DFT results

[DFT-HSE06] MgZnSe2 (I-42d): calculated electronic band gap = 3.06 eV
[DFT-r2SCAN] BaIrPdGe2 (#119): electronic density of states N(EF) with SO coupling = 0.46 per eV per atom
[r2SCAN+rVV10] Rb5PtAs2 (#194): atomic volume = 36.5 Å^3/atom
[DFT-r2SCAN] ZrO2 (zirconium oxide) (#62): valence-band separation Ev1 − Ev2 = 0.00 eV
[DFT-r2SCAN] CaZn6Ga2 (P4/mmm): electronic density of states at the Fermi level N(EF) = 0.24 per eV per atom
[r2SCAN with spin–orbit coupling] SrZnAsBr (#166): valence-band spin splitting = 0.00 meV, linear-in-k valence-band spin-splitting parameter = 0.00 eV Å, spin splitting ΔCB = 0.00 meV, conduction band spin splitting parameter αc = 0.00 eV Å
[DFT-r2SCAN] BaIr2Ga5 (#71): electronic density of states N(EF) with SO coupling = 0.38 per eV per atom
[r2SCAN+rVV10 shifted to the HSE06 gap] C17H14FNO3 (#4): refractive index along the b axis at 589 nm = 1.69, index of refraction at 589 nm for light polarized 26° from the c-axis = 1.70, refractive index at 589 nm in a direction 18° from the a axis = 1.84
[r2SCAN+U+rVV10] NiMn3O8 (R-3m): me* (DOS) = 1.6 m_e, conduction band effective density of states Nc at 300 K = 5.1e+19 cm⁻³, energy distance to the next-lowest conduction band with the same spin orientation = 0.61 eV, absolute energy difference between the majority- and minority-spin conduction band edges = 0.31 eV, hole effective mass = 4.0 m_e, density-of-states mass md* for holes = 14 m_e
[DFT-r2SCAN] BaCr5Se8 (#12): magnetisation μ0M = 0.61 T, spin polarization of the density of states at the Fermi level = 100 %
[DFT-r2SCAN] Hf2InP (#166): ⟨V_Bader⟩(Hf) = 15.7 Å3, ⟨V_Bader⟩(In) = 29.4 Å3, ⟨V_Bader⟩(P) = 21.5 Å3
[r2SCAN shifted to the HSE06 gap] CaIrF6 (R-3): n∞ = 1.58, electronic contribution to the dielectric constant = 2.50, index of refraction n for 589 nm light = 1.71, double refraction at long wavelengths = 0.029, birefringence Δn at 589 nm = 0.154, E_onset (direct absorption, α = 1/μm) = 2.20 eV
[DFT-r2SCAN] Zr2VAgN (P4/mmm): L* (CIELAB colour) = 78, a* coordinate in CIELAB color space = -4, b* value = 2, colour coordinate C* (CIELAB) = 5
[DFT-HSE06] Cu2MgSn3S8 (#166): calculated electronic band gap = 1.40 eV [experiment: Cu2MgSn3S8 (cubic, Fd-3m): band gap 1.65 eV (powder)]
[DFT-r2SCAN] HfTcCoSn (#216): 450 nm reflectance = 42 %, 550 nm reflectance = 48 %, 633 nm reflectance = 53 %, 650 nm reflectance = 52 %
[r2SCAN+rVV10] Rb2ZrAs2S6 (P-3): electron effective mass m* = 2.20 m_e
[DFT-r2SCAN] NbRh2 (#62): L* (CIELAB colour) = 81, a* coordinate in CIELAB color space = 0.00, b* value = -1, colour coordinate C* (CIELAB) = 1
[DFT-r2SCAN] Pd7Au (#225): unscreened intraband plasma energy = 6.24 eV, plasmonic figure of merit −ε′/ε″ at 633 nm = 0.84, solar-weighted absorptance of an optically thick sample = 26 %, luminous transmittance of a 10 nm thick film = 24 %, average interband ε₂ between 800 and 2500 nm = 39
[r2SCAN+rVV10] C16H48Si8 (P-1): silicon 3p occupation number per atom = 2.4, carbon 2p occupation number per atom = 3.6, occupied C 2p band centre relative to the VBM = -4.38 eV, hydrogen 1s occupation number per atom = 0.6, occupied H 1s band centre relative to the VBM = -4.79 eV
[DFT-r2SCAN] ZrPdIn (#194): E_form = -0.65 eV/atom
[r2SCAN+rVV10] CsCuHfSe2S (#63): calculated electronic band gap = 0.75 eV
[DFT-r2SCAN] Ca2Zn5Ga (Cmcm): compression modulus = 59 GPa
[DFT-r2SCAN] SbP2O7 (#14): ⟨V_Bader⟩(Sb) = 13.2 Å3, ⟨V_Bader⟩(P) = 2.8 Å3, ⟨V_Bader⟩(O) = 16.1 Å3
[DFT-r2SCAN] Ag4Ga2Al3 (#156): atomic volume = 16.9 Å^3/atom